Computed values

At the scalar-relativistic ωB97M-V level, an isolated neutral Sr–Rh atom pair (for the lowest-energy unrestricted determinant found) (remark: unlike r2SCAN's) shows a N↑ − N↓ at 0.4 Å separation of 3.
According to ωB97M-V//PBE0-D3(BJ), the gas-phase reaction Ru(EtCp)Et(CO)2 + NH3 → RuEt(NH2)(CO)2 + EtCpH (remark: not checked against measurements; the saddle lies below the separated products; the barrier from the reactants' complex may be much higher) has a one-step activation enthalpy at 298 K relative to the separated reactants of 162.6 kJ mol⁻¹, a one-step Gibbs free energy barrier at 298 K and 1 bar relative to the separated reactants of 210 kJ mol⁻¹, a one-step Gibbs free energy barrier at 500 K and 1 bar relative to the separated reactants of 243 kJ mol⁻¹ and a one-step Gibbs free energy barrier at 700 K and 1 bar relative to the separated reactants of 276 kJ mol⁻¹.
At the r2SCAN level, an O atom (bonded to 2 Ga and 2 Zn; 2.63 Å from the defect) at interstitial H (charge -1; as H on metal; nearest metals Ga at 1.6 Å, Zn at 2.0 Å, Zn at 2.8 Å, Zn at 2.9 Å and Zn at 3.1 Å) in a-Ga-Zn-O (cation ratio Ga:Zn = 1:5) (remark: such values missed their lab check; a learned potential made the glass; usually not the lowest form at this charge; includes a lasting rearrangement of the glass) shows a nuclear quadrupole coupling constant C_Q of ¹⁷O of -2.82 MHz and a η$_{Q}$ of 0.58.
According to scalar-relativistic LDA, an isolated neutral Cl–Ba atom pair (lowest state found, head-on (180° c.m. scattering), c.m. energies) (remark: not checked against measurements) has a classical turning point at 1000 eV of 0.590 Å and a classical turning point at 3000 eV of 0.4007 Å.
According to r2SCAN, N on S's site next to interstitial H in 2H-MoS2 (space group P63/mmc) (2H polytype, at the measured lattice, charge 0, C3v symmetry, local vibrational mode: the 3rd highest of 5) has a harmonic frequency shift on replacing the defect's hydrogen with deuterium of -17.9 cm^-1, a harmonic H/D frequency ratio with the defect's H replaced by D of 1.030 and a harmonic ¹⁴N → ¹⁵N isotope shift for the defect N atom of -16.8 cm^-1.
According to r2SCAN+rVV10, the reaction [C2H3O]* + Hf(NMe2)4 → NMe2* + [C2H3O]Hf(NMe2)3* (Hf(NMe2)4 = tetrakis(dimethylamido)hafnium) at a full inhibitor layer of acetic acid (bound by AcOH → C2H3O* + O* + ½ H2; 3.9 per nm²) on pristine Mo(110) (in-plane cell area 1.54 nm²) has a Hf–O distance between the reacting atoms in the transition state of 2.38 Å, a Hf–N distance between the reacting atoms in the transition state of 2.94 Å and a N–Mo distance between the reacting atoms in the transition state of 2.20 Å.
At the optB88-vdW on rev-vdW-DF2 geometries level, an ordered monolayer of the phosphonic acid C11H25O4P (R-PO(OH)2 → RPO3H* + H*, R = 11-hydroxyundecyl, H* on a surface anion) on (001) face of bare monoclinic WO$_{3}$ (3.69 molecules/nm², 2 per cell) (remark: not checked against measurements; protons moved, so the layer isn't quite the equation's product) shows an energy change per molecule on reaction of the gas with the uncoated surface (negative if energy is released) of -3.33 eV.
At the harmonic transition-state theory on RPBE//rev-vdW-DF2 level, H loss from AlH(N(CH$_{3}$)$_{2}$)* to form Al(N(CH$_{3}$)$_{2}$)* + H* on IrAl(110) (Al/Ir-terminated) (remark: a bond is so stretched that an adsorbate may be little more than its pieces) shows a log10(k$_{f}$/s⁻¹) at 200 °C of 12.2, a log10(k$_{f}$/s⁻¹) at 300 °C of 12.4 and a log10(k$_{f}$/s⁻¹) at 400 °C of 12.5.
At the LAK on r2SCAN geometries level, a Zn atom (neighbours O at 1.91, 1.94, 1.98 and 2.00 Å; nearest metal Zn at 2.92 Å; 4.99 Å from the defect) at an O vacancy (charge +1; the missing O was bonded to 2 Ga and 1 Zn; nearest metals Ga at 1.8 Å, Zn at 2.2 Å, Ga at 2.9 Å, Zn at 2.9 Å and Ga at 3.2 Å) in amorphous Ga-Zn oxide (Ga:Zn = 1:1) (remark: a learned potential made the glass; this form is never the stable one in HSE06) shows a s-orbital spin population in the atom's PAW sphere of 0.003 electrons, an α minus β p-electron population in the atom's PAW sphere of 0.003 electrons and a n$_{d}$↑ − n$_{d}$↓ in the atom's PAW sphere of 0.004 electrons.
At the HSE06 level, chromium substituting for silicon (Cr$_\text{Si}$) in sinoite (disilicon dinitride oxide) (minimum-energy configuration at every charge state) (remark: the supercell may bias an open shell's anisotropy; not checked against measurements) shows a lowest of the three principal elastic dipole components, charge -1, Fermi level pinned to the VBM (positive = lattice dilation) of 5.6 eV, an intermediate principal value of the elastic dipole tensor (positive = expansive) for charge state -1, Fermi level at the VBM of 8.6 eV and a maximum principal elastic dipole, charge -1, E$_{F}$ − E$_{VBM}$ = 0 (positive for expansion) of 16.0 eV.
At the r2SCAN+rVV10 level, one Kr atom in SiOCN (amorphous, 11 at% H, model formula Si$_{40}$O$_{40}$N$_{18}$C$_{10}$H$_{14}$) (one cell's bottleneck, ring composition 8 Si, 1 C, 2 N, 5 O, center 2.12 Å from the nearest unperturbed host atom, shortest guest–host distance 2.40 Å (Kr–H)) (remark: not checked against measurements; the glass is a bond-switching model) shows an E$_{a}$ for permeation (highest transition state on the easiest route through the glass vs. the free gas) of 0.83 eV, a bottleneck energy of the easiest diffusion path through the glass, relative to the most stable site of 1.11 eV and a ZPE correction to the permeation barrier of 0.02 eV.
At the ωB97X-D3(BJ) level, the gas-phase insertion pathway from AlH(CH$_{3}$)$_{2}$ + SiF$_{2}$ to AlH(SiF$_{2}$CH$_{3}$)(CH$_{3}$) shows an Al–C distance in the product (broken bond) of 3.74 Å, a Mayer bond order (MBO) of the cleaved Al–C bond in the product of 0.00, a length of the newly formed Al–Si bond in the product of 2.46 Å, a MBO(Al–Si) for the new bond in the product of 0.89, a length of the newly formed Si–C bond in the product of 1.85 Å and a MBO(Si–C) for the new bond in the product of 1.12.